Computed values

formula & space group & case & functional & remark & result \\
\hline
rhombohedral SnGeBi$_{2}$Te$_{5}$ & R3m, No. 160 & - & rev-vdW-DF2 & doubtful: the gap is so narrow that the bands may be inverted & hole eff. mass (directional harmonic avg.) 0.329 m_0 \\
tetragonal NaCuC$_{2}$ & P4/mmm, No. 123 & - & SG4 & - & hole eff. mass (directional harmonic avg.) 1.613 m_0; isotropic shear modulus μ (Hill approximation) 22.53 GPa; isotropic Young's modulus in the Voigt–Reuss–Hill (VRH) scheme 57.74 GPa; single-crystal elastic constant C11 39.75 GPa; single-crystal elastic constant C12 12.10 GPa \\
Ge4O2SBr2 & C2/m & - & DFT-PBEsol & - & hole eff. mass (directional harmonic avg.) 0.669 m_0 \\
tetragonal Cs$_{2}$PbF$_{2}$Cl$_{2}$ & I4/mmm, No. 139 & - & r2SCAN+rVV10+SOC & - & hole eff. mass (directional harmonic avg.) 0.670 m_0 \\
Mg3HfZr2Ir3In3 & Imm2 & - & DFT-PBEsol & doubtful & hole eff. mass (directional harmonic avg.) 0.561 m_0 \\
rhombohedral Cd$_{2}$Zn$_{5}$S$_{7}$ & R3m, No. 160 & - & DFT-PBEsol & - & hole eff. mass (directional harmonic avg.) 0.520 m_0; isotropic shear modulus μ (Hill approximation) 27.51 GPa; isotropic Young's modulus in the Voigt–Reuss–Hill (VRH) scheme 73.16 GPa; single-crystal elastic constant C11 107.8 GPa; single-crystal elastic constant C12 54.17 GPa \\
rhombohedral Mo$_{4}$SnPb$_{3}$O$_{16}$ & R3, No. 146 & - & DFT (LDA) & doubtful & hole eff. mass (directional harmonic avg.) 4.803 m_0 \\
trigonal BaCa$_{2}$Sb$_{2}$ & P$\bar{3}$m1, No. 164 & - & DFT-PBEsol & - & hole eff. mass (directional harmonic avg.) 0.492 m_0; isotropic shear modulus μ (Hill approximation) 17.44 GPa; isotropic Young's modulus in the Voigt–Reuss–Hill (VRH) scheme 44.28 GPa; single-crystal elastic constant C11 56.02 GPa; single-crystal elastic constant C12 25.76 GPa \\
rhombohedral TiSi$_{3}$C$_{4}$ & R3m, No. 160 & - & DFT-r2SCAN & - & hole eff. mass (directional harmonic avg.) 0.701 m_0 \\
trigonal TlZnInCl$_{6}$ & P312, No. 149 & - & TASK & - & hole eff. mass (directional harmonic avg.) 0.931 m_0 \\
Na3Ag3Sb2 & R-3m & - & PBEsol+D3 & doubtful: the gap is so narrow that the bands may be inverted & hole eff. mass (directional harmonic avg.) 0.240 m_0 \\
orthorhombic In$_{4}$SOTe$_{4}$ & Imm2, No. 44 & - & r2SCAN+D3(BJ) & doubtful & hole eff. mass (directional harmonic avg.) 0.273 m_0 \\
trigonal HfSnS$_{2}$Se$_{2}$ & P$\bar{3}$m1, No. 164 & - & r2SCAN+D3(BJ) & - & hole eff. mass (directional harmonic avg.) 0.288 m_0 \\
rhombohedral Al$_{2}$B$_{2}$P$_{3}$Sb & R3m, No. 160 & - & SCAN & - & hole eff. mass (directional harmonic avg.) 0.298 m_0 \\
orthorhombic In$_{3}$PAs$_{2}$ & Imm2, No. 44 & - & MVS & - & hole eff. mass (directional harmonic avg.) 0.201 m_0 \\
tetragonal B$_{5}$N$_{4}$Sb & I$\bar{4}$, No. 82 & - & DFT-r2SCAN & - & hole eff. mass (directional harmonic avg.) 0.832 m_0 \\
Mg2Cd3HgS6 & P3m1 & - & DFT (LDA) & - & hole eff. mass (directional harmonic avg.) 0.310 m_0 \\
tetragonal Ga$_{4}$Sn$_{2}$TeS & I$\bar{4}$, No. 82 & - & TM & doubtful: the gap is so narrow that the bands may be inverted & hole eff. mass (directional harmonic avg.) 0.076 m_0 \\
rhombohedral Sr$_{2}$LaTaSe$_{6}$ & R$\bar{3}$, No. 148 & - & DFT-PBEsol & - & hole eff. mass (directional harmonic avg.) 0.330 m_0; isotropic shear modulus μ (Hill approximation) 19.74 GPa; isotropic Young's modulus in the Voigt–Reuss–Hill (VRH) scheme 52.56 GPa; single-crystal elastic constant C11 90.54 GPa; single-crystal elastic constant C12 46.41 GPa \\
tetragonal Sr$_{2}$WMoO$_{8}$ & I$\bar{4}$, No. 82 & - & DFT-r2SCAN & - & hole eff. mass (directional harmonic avg.) 2.545 m_0; maximum zone-centre phonon frequency ω$_{max}$ of the modelled cell 933.6 cm^-1 \\
Al5P4As & I-4 & - & DFT-PBEsol & - & hole eff. mass (directional harmonic avg.) 0.323 m_0; isotropic shear modulus μ (Hill approximation) 44.20 GPa; isotropic Young's modulus in the Voigt–Reuss–Hill (VRH) scheme 112.8 GPa; single-crystal elastic constant C11 133.6 GPa; single-crystal elastic constant C12 54.01 GPa \\
MgCdSSe & P3m1 & at 1.5 GPa & TASK & - & hole eff. mass (directional harmonic avg.) 0.617 m_0 \\
Tl$_4$Rb$_3$KS$_4$ & P3m1 & - & DFT (LDA) & - & hole eff. mass (directional harmonic avg.) 0.941 m_0; E$_{mix}$ (ref. RbTlS and KTlS, both P3m1) 0.610 meV atom⁻¹ \\
triclinic sodium tribromide (NaBr$_{3}$) & P$\bar{1}$, No. 2 & - & DFT-PBEsol & doubtful: it relaxed to a cell whose proportions differ from the given one's by over 8% & hole eff. mass (directional harmonic avg.) 0.297 m_0; isotropic shear modulus μ (Hill approximation) 4.64 GPa; isotropic Young's modulus in the Voigt–Reuss–Hill (VRH) scheme 11.76 GPa; Poisson's ratio (Hill) 0.267; longitudinal acoustic velocity (polycrystalline average) 2.101 km/s \\